Computed values

Formula	Space group	Method	Remark	Mixing energy relative to VPd₃ and VAu₃ in the Pm3̄m structure [meV per atom]
V2Pd3Au3	Fmmm	DFT-PBEsol	doubtful: the cell and its end members may not have kept one structure	-20.04